formula & space group & case & method & calculated smallest direct gap [eV] \\
\hline
Sb2Se2Te & R3m & 2D form, 1 layer thick & PBEsol+D3(BJ) & 0.981 \\
GeSiN2O & P21 & (100) surface, 19.2 Å film & PBE0@PBE & 5.336 \\